GGA-PBEsol predicts that InGaSTe (Pm, no. 6) (-1% isotropic strain within the (001) plane) (remark: without LO-TO splitting) has a top optical phonon of 316 cm⁻¹.